Cu2GeS2Te in Imm2 by DFT-r2SCAN => compression modulus 71 GPa